Computed values

Calculations on gaseous MoI (name: molybdenum monoiodide) with ωB97M-V//ωB97X-D3(BJ) (remark: not checked against measurements; includes a large, rough spin-orbit shift) yield a vertical ionization energy of 7.86 eV and an adiabatic ionization energy of 7.85 eV.
With PBE0-D3(BJ)//ωB97X-D3(BJ), we obtain for gaseous SCl2 (name: sulfur dichloride) (remark: not checked against measurements) a vertical ionization energy of 9.44 eV, a vertical electron affinity of 0.42 eV and an anion vertical detachment energy of 3.59 eV.
With ωB97M-V//ωB97X-D3(BJ), we obtain for gaseous tBuF (name: tert-butyl fluoride) a vertical ionization energy of 11.46 eV and an adiabatic ionization energy of 10.38 eV.
Calculations on gaseous WFCl3 (name: trichlorofluorotungsten) with ωB97M-V//ωB97X-D3(BJ) (remark: not checked against measurements) yield a vertical ionization energy of 8.62 eV, an adiabatic ionization energy of 8.32 eV, a vertical electron affinity of 1.48 eV, an adiabatic electron affinity of 2.31 eV and an anion vertical detachment energy of 3.49 eV.
Calculations on gaseous SnMe3(OH) (name: hydroxotrimethyltin) with CCSD(T)//ωB97X-D3(BJ) (remark: not checked against measurements) yield a vertical ionization energy of 9.74 eV and an adiabatic ionization energy of 8.91 eV.
With CCSD(T)//ωB97X-D3(BJ), we obtain for gaseous SnMe(NH2)2 (name: diamido(methyl)tin) (remark: not checked against measurements) a vertical ionization energy of 7.10 eV, an adiabatic ionization energy of 6.30 eV, a vertical electron affinity of 1.20 eV, an adiabatic electron affinity of 1.89 eV and an anion vertical detachment energy of 2.57 eV.
Calculations on gaseous SiOBr2 (name: dibromooxosilicon) with ωB97M-V//ωB97X-D3(BJ) yield a vertical ionization energy of 10.86 eV and an adiabatic ionization energy of 10.32 eV.
With CCSD(T)//ωB97X-D3(BJ), we obtain for gaseous HfCl4(NH3) (name: amminetetrachlorohafnium) (remark: not checked against measurements) a vertical ionization energy of 11.19 eV, an adiabatic ionization energy of 10.14 eV, a vertical electron affinity of 0.14 eV, an adiabatic electron affinity of 0.75 eV and an anion vertical detachment energy of 1.57 eV.
Calculations on gaseous SiH(OMe)2 (name: hydridodimethoxosilicon) with CCSD(T)//ωB97X-D3(BJ) (remark: not checked against measurements) yield a vertical ionization energy of 7.66 eV, an adiabatic ionization energy of 6.31 eV, a vertical electron affinity of 0.44 eV, an adiabatic electron affinity of 1.30 eV and an anion vertical detachment energy of 2.02 eV.
With r²SCAN-D4//ωB97X-D3(BJ), we obtain for gaseous BBrI2 (name: bromodiiodoborane) (remark: this method's mean absolute error is over its lab check's limit) a vertical ionization energy of 9.04 eV.
With CCSD(T)//ωB97X-D3(BJ), we obtain for gaseous InMe3(OH2) (name: aquatrimethylindium) (remark: not checked against measurements) a vertical ionization energy of 8.72 eV, an adiabatic ionization energy of 7.57 eV, an adiabatic electron affinity (the anion is in loosely held pieces) of 0.22 eV and an anion vertical detachment energy (the anion is in loosely held pieces) of 1.39 eV.
Calculations on gaseous PH2 (name: phosphorus dihydride) with B2GP-PLYP-D3(BJ)//ωB97X-D3(BJ) (remark: not checked against measurements) yield a vertical ionization energy of 9.79 eV, an adiabatic ionization energy of 9.79 eV, a vertical electron affinity of 1.09 eV, an adiabatic electron affinity of 1.11 eV and an anion vertical detachment energy of 1.10 eV.
With B2GP-PLYP-D3(BJ)//ωB97X-D3(BJ), we obtain for gaseous FeH(CO)4 (name: tetracarbonylhydridoiron) (remark: not checked against measurements) a vertical ionization energy of 9.16 eV and an adiabatic ionization energy of 9.00 eV.
With PBE0-D3(BJ)//ωB97X-D3(BJ), we obtain for gaseous SnMe3F (name: fluorotrimethyltin) (remark: not checked against measurements) a vertical ionization energy of 9.94 eV and an adiabatic ionization energy of 9.09 eV.
With B2GP-PLYP-D3(BJ)//ωB97X-D3(BJ), we obtain for gaseous PH2(NCO) (name: (isocyanato)phosphine) (remark: not checked against measurements) a vertical ionization energy of 9.86 eV, an adiabatic ionization energy of 9.22 eV, an adiabatic electron affinity (the anion is in loosely held pieces) of 0.26 eV and an anion vertical detachment energy (the anion is in loosely held pieces) of 2.72 eV.
With ωB97M-V//ωB97X-D3(BJ), we obtain for gaseous In(OH2) (name: aquaindium) (remark: not checked against measurements) a vertical ionization energy of 5.05 eV, an adiabatic ionization energy of 5.02 eV, an adiabatic electron affinity (the anion is in loosely held pieces) of 0.45 eV and an anion vertical detachment energy (the anion is in loosely held pieces) of 0.56 eV.
With B2GP-PLYP-D3(BJ)//ωB97X-D3(BJ), we obtain for gaseous W(O)H (name: hydridooxotungsten) (remark: not checked against measurements) a vertical ionization energy of 8.23 eV, an adiabatic ionization energy of 7.75 eV and a vertical electron affinity of 1.35 eV.
Calculations on gaseous NbO(OH)2 (name: dihydroxooxoniobium) with CCSD(T)//ωB97X-D3(BJ) (remark: not checked against measurements) yield a vertical ionization energy of 7.94 eV, an adiabatic ionization energy of 7.65 eV, a vertical electron affinity of 0.87 eV, an adiabatic electron affinity of 1.06 eV and an anion vertical detachment energy of 1.11 eV.
Calculations on gaseous Rh(EtCp)(C2H4) (name: (ethylcyclopentadienyl)(ethylene)rhodium) with ωB97M-V//ωB97X-D3(BJ) (remark: not checked against measurements) yield a vertical ionization energy of 6.80 eV, an adiabatic ionization energy of 6.43 eV, a vertical electron affinity of 0.52 eV, an adiabatic electron affinity of 1.00 eV and an anion vertical detachment energy of 1.43 eV.
Calculations on gaseous SF5Cl (name: chloropentafluorosulfur) with B2GP-PLYP-D3(BJ)//ωB97X-D3(BJ) (remark: not checked against measurements) yield a vertical ionization energy of 12.76 eV, a vertical electron affinity of 0.76 eV and an anion vertical detachment energy of 4.32 eV.
With PBE0-D3(BJ)//ωB97X-D3(BJ), we obtain for gaseous Re(NMe2) (name: (dimethylamido)rhenium) (remark: not checked against measurements) a vertical ionization energy of 6.56 eV, a vertical electron affinity of 0.48 eV and an adiabatic electron affinity of 0.65 eV.
With B2GP-PLYP-D3(BJ)//ωB97X-D3(BJ), we obtain for gaseous Ru(O)H (name: hydridooxoruthenium) (remark: not checked against measurements) a vertical ionization energy of 9.14 eV.
Calculations on gaseous CHBr (name: bromomethylene) with PBE0-D3(BJ)//ωB97X-D3(BJ) (remark: a ground state's spin is unsure) yield a vertical ionization energy of 9.41 eV and an adiabatic ionization energy of 8.83 eV.
With PBE0-D3(BJ)//ωB97X-D3(BJ), we obtain for gaseous SiF3(NH3) (name: amminetrifluorosilicon) (remark: not checked against measurements) a vertical ionization energy of 8.29 eV, an adiabatic ionization energy of 5.60 eV, a vertical electron affinity of 0.58 eV, an adiabatic electron affinity (the anion is in loosely held pieces) of 2.07 eV and an anion vertical detachment energy (the anion is in loosely held pieces) of 3.39 eV.
With r²SCAN-D4//ωB97X-D3(BJ), we obtain for gaseous MoOCl3 (name: trichlorooxomolybdenum) (remark: not checked against measurements) a vertical ionization energy of 8.67 eV, an adiabatic ionization energy of 8.43 eV, a vertical electron affinity of 2.30 eV, an adiabatic electron affinity of 2.81 eV and an anion vertical detachment energy of 3.14 eV.
With B2GP-PLYP-D3(BJ)//ωB97X-D3(BJ), we obtain for gaseous CHF2O (name: difluoromethoxy radical) (remark: not checked against measurements) a vertical ionization energy of 13.32 eV, an adiabatic ionization energy (the cation is rearranged) of 7.35 eV, a vertical electron affinity of 3.12 eV and an anion vertical detachment energy of 4.48 eV.
Calculations on gaseous Se(vinyl)2 (name: divinylselenium) with B2GP-PLYP-D3(BJ)//ωB97X-D3(BJ) (remark: not checked against measurements) yield a vertical ionization energy of 8.12 eV and an adiabatic ionization energy of 7.88 eV.
With CCSD(T)//ωB97X-D3(BJ), we obtain for gaseous FCO (name: fluoroformyl radical) (remark: not checked against measurements) a vertical ionization energy of 11.06 eV, a vertical electron affinity of 1.28 eV, an adiabatic electron affinity (the anion is much stretched) of 2.37 eV and an anion vertical detachment energy (the anion is much stretched) of 3.73 eV.
With PBE0-D3(BJ)//ωB97X-D3(BJ), we obtain for gaseous Cu(acac)2 (name: bis(acetylacetonato)copper) (remark: not checked against measurements) a vertical ionization energy of 7.84 eV, a vertical electron affinity of 0.26 eV, an adiabatic electron affinity of 1.11 eV and an anion vertical detachment energy of 2.26 eV.
With CCSD(T)//ωB97X-D3(BJ), we obtain for gaseous GeCl3(NH2) (name: aminotrichlorogermane) (remark: not checked against measurements) a vertical ionization energy of 10.88 eV, an adiabatic ionization energy of 9.98 eV, an adiabatic electron affinity of 1.33 eV and an anion vertical detachment energy of 3.29 eV.
With PBE0-D3(BJ)//ωB97X-D3(BJ), we obtain for gaseous InH2(NMe3) (name: dihydrido(trimethylamine)indium) (remark: not checked against measurements) a vertical ionization energy of 6.35 eV, an adiabatic ionization energy of 5.42 eV, a vertical electron affinity of 0.26 eV, an adiabatic electron affinity of 0.84 eV and an anion vertical detachment energy of 1.21 eV.
Calculations on gaseous Te(CF3)Cl (name: chloro(trifluoromethyl)tellurium) with B2GP-PLYP-D3(BJ)//ωB97X-D3(BJ) (remark: not checked against measurements) yield a vertical ionization energy of 9.20 eV, an adiabatic ionization energy of 9.05 eV, a vertical electron affinity of 0.92 eV, an adiabatic electron affinity of 2.05 eV and an anion vertical detachment energy of 3.59 eV.